formula; space group; system; method; remark; highest optical phonon frequency at Γ [cm^-1]
CaMnRhP2; I-4m2; -; DFT-LDA; without LO-TO splitting; 411
CsCl-type VFe; -; -3% biaxial strain in the (001) plane, other dimensions held; PET-OMat-S (machine-learned potential); without LO-TO splitting; 245
SnCu₄Co; No. 216; -; hybrid DFT (HSE06); "not the ground state; without LO-TO splitting"; 321
ZrAl₂MgO₆; No. 164; -; DFT (PBEsol); without LO-TO splitting; 929
WHfV₂S₈; No. 25; -; HSE06+D3(BJ); without LO-TO splitting; 448
barium metatantalate; No. 123; on the lattice of SrTa2O6; hybrid DFT (HSE06); without LO-TO splitting; 954
Sn₂HgMgP₄; No. 82; +0.8% uniaxial strain along [001]; DFT (PBEsol); without LO-TO splitting; 362
MgCdZn3Te5; R3m; -; MACE-MPA-0+D3(BJ) (machine-learned potential); without LO-TO splitting; 267